Computed values

| Crystal | Symmetry | Method | Result |
|---|---|---|---|
| PbSnY | Cmcm | r²SCAN | Y 4d projected DOS at the Fermi level (states/eV per Y atom) 0.54; Pb 6s projected DOS at the Fermi level (states/eV per Pb atom) 0.042; Pb 6p projected DOS at the Fermi level (states/eV per Pb atom) 0.41; Sn 5s projected DOS at the Fermi level (states/eV per Sn atom) 0.039; Sn 5p projected DOS at the Fermi level (states/eV per Sn atom) 0.20 |
| Se5Y6 | C2/m | r²SCAN+rVV10 | Y 4d projected DOS at the Fermi level (states/eV per Y atom) 0.78; Se 4p projected DOS at the Fermi level (states/eV per Se atom) 0.069 |
| GeTh2 | I4/mcm | r²SCAN | Th 6d projected DOS at the Fermi level (states/eV per Th atom) 0.54; Th 5f projected DOS at the Fermi level (states/eV per Th atom) 0.16; Ge 4s projected DOS at the Fermi level (states/eV per Ge atom) 0.018; Ge 4p projected DOS at the Fermi level (states/eV per Ge atom) 0.16 |
| LaRhZn | P-62m | r²SCAN | La 5d projected DOS at the Fermi level (states/eV per La atom) 0.62; La 4f projected DOS at the Fermi level (states/eV per La atom) 0.069; Rh 4d projected DOS at the Fermi level (states/eV per Rh atom) 0.23; Zn 3d projected DOS at the Fermi level (states/eV per Zn atom) 0.007 |
| TlYb | Pm-3m | r²SCAN | Yb 5d projected DOS at the Fermi level (states/eV per Yb atom) 0.39; Yb 4f projected DOS at the Fermi level (states/eV per Yb atom) 0.56; Tl 6s projected DOS at the Fermi level (states/eV per Tl atom) 0.037; Tl 6p projected DOS at the Fermi level (states/eV per Tl atom) 0.40 |
| In2Ir3Ti2 | R-3m | r²SCAN | Ti 3d projected DOS at the Fermi level (states/eV per Ti atom) 0.44; Ir 5d projected DOS at the Fermi level (states/eV per Ir atom) 0.22; In 5s projected DOS at the Fermi level (states/eV per In atom) 0.045; In 5p projected DOS at the Fermi level (states/eV per In atom) 0.21 |
| CaNiAl | Pnma | r²SCAN | Ca 3d projected DOS at the Fermi level (states/eV per Ca atom) 0.30; Ni 3d projected DOS at the Fermi level (states/eV per Ni atom) 0.46; Al 3p projected DOS at the Fermi level (states/eV per Al atom) 0.52 |
| CuLuSn | P63/mmc | r²SCAN | Lu 5d projected DOS at the Fermi level (states/eV per Lu atom) 0.56; Lu 4f projected DOS at the Fermi level (states/eV per Lu atom) 0.001; Cu 3d projected DOS at the Fermi level (states/eV per Cu atom) 0.096; Sn 5s projected DOS at the Fermi level (states/eV per Sn atom) 0.010; Sn 5p projected DOS at the Fermi level (states/eV per Sn atom) 0.17 |
| Au2BaGe2 | P4/nmm | r²SCAN | Ba 5d projected DOS at the Fermi level (states/eV per Ba atom) 0.42; Au 5d projected DOS at the Fermi level (states/eV per Au atom) 0.13; Ge 4s projected DOS at the Fermi level (states/eV per Ge atom) 0.056; Ge 4p projected DOS at the Fermi level (states/eV per Ge atom) 0.54 |
| InSc2Y | P4/mmm | r²SCAN | Y 4d projected DOS at the Fermi level (states/eV per Y atom) 0.66; Sc 3d projected DOS at the Fermi level (states/eV per Sc atom) 1.00; In 5s projected DOS at the Fermi level (states/eV per In atom) 0.004; In 5p projected DOS at the Fermi level (states/eV per In atom) 0.17 |
| GeSU | P4/nmm | r²SCAN | U 6d projected DOS at the Fermi level (states/eV per U atom) 0.17; U 5f projected DOS at the Fermi level (states/eV per U atom) 2.21; Ge 4s projected DOS at the Fermi level (states/eV per Ge atom) 0.038; Ge 4p projected DOS at the Fermi level (states/eV per Ge atom) 0.20; S 3p projected DOS at the Fermi level (states/eV per S atom) 0.076 |
| CaNiZn | Imma | r²SCAN | Ca 3d projected DOS at the Fermi level (states/eV per Ca atom) 0.53; Ni 3d projected DOS at the Fermi level (states/eV per Ni atom) 0.54; Zn 3d projected DOS at the Fermi level (states/eV per Zn atom) 0.016 |
| AlLaNPd | P4/nmm | r²SCAN | La 5d projected DOS at the Fermi level (states/eV per La atom) 0.41; La 4f projected DOS at the Fermi level (states/eV per La atom) 0.072; Pd 4d projected DOS at the Fermi level (states/eV per Pd atom) 0.18; Al 3p projected DOS at the Fermi level (states/eV per Al atom) 0.31; N 2p projected DOS at the Fermi level (states/eV per N atom) 0.14 |
| La2Mg3Sn2 | C2/m | r²SCAN | La 5d projected DOS at the Fermi level (states/eV per La atom) 1.26; La 4f projected DOS at the Fermi level (states/eV per La atom) 0.10; Sn 5s projected DOS at the Fermi level (states/eV per Sn atom) 0.027; Sn 5p projected DOS at the Fermi level (states/eV per Sn atom) 0.38 |
| CrO4Rh | I41md | r²SCAN+U | Cr 3d projected DOS at the Fermi level (states/eV per Cr atom) 0.21; Rh 4d projected DOS at the Fermi level (states/eV per Rh atom) 0.25; O 2p projected DOS at the Fermi level (states/eV per O atom) 0.11 |
| Mg3Pd2Sr2 | C2/m | r²SCAN | Sr 4d projected DOS at the Fermi level (states/eV per Sr atom) 0.74; Pd 4d projected DOS at the Fermi level (states/eV per Pd atom) 0.12 |